Computed values

Calculations on Ag2Cd [I4/mmm] (+0.75% isotropic strain within the (001) plane) with vdW-DF-cx yield a mean atomic volume of 18.0 Å³/atom.
Calculations on barium iron tantalate [P4/mmm] with PBE (remark: not the ground state) yield a density of states within about 0.2 eV of the Fermi energy of 0.240 states/eV per atom, a spin polarisation near the Fermi level of -55.01 % and a maximum spin magnetic moment on a single atom of 3.489 μB.